With r2SCAN+rVV10//rev-vdW-DF2, we obtain for Mo((CH3)3CN)2(N(CH3)2) adsorbed on Mo(110) (remark: the same calculation in rev-vdW-DF2 missed its lab check) a formation energy w.r.t. Mo(s) + CH4(g) + NH3(g) + H2(g) of 4.91 eV.
With RPBE//rev-vdW-DF2, we obtain for Sc(CH3C(O)CHC(CH2)O)(acac)2 adsorbed on Sc/Si-terminated ScSi(010) (axes c < a < b) (acac: acetylacetonate) (remark: the same calculation in rev-vdW-DF2 missed its lab check; the program warned about an electronic state) a formation energy w.r.t. Sc(s) + CH4(g) + H2O(g) + H2(g) of 10.87 eV.
Calculations on the CH3CH(CH2)OH/Ir(111) adsorption system with RPBE//rev-vdW-DF2 (remark: the same calculation in rev-vdW-DF2 missed its lab check) yield an E_f [CH4(g)/H2O(g)/H2(g) reference] of 3.07 eV.
With RPBE//rev-vdW-DF2, we obtain for Rh(211) with adsorbed cyclo-CCH(O)CH2CH2CCHCHCH (remark: the same calculation in rev-vdW-DF2 missed its lab check) an E_f [H2O(g)/CH4(g)/H2(g) reference] of 10.43 eV.